{"compound": "rhombohedral InAg2NaCl6", "space_group": "R3, #146", "system": "-3% (0001) biaxial strain", "method": "r2SCAN", "static ε_r": 8}
{"compound": "monoclinic VLiF6", "space_group": "C2/m, #12", "method": "r2SCAN", "static ε_r": 7}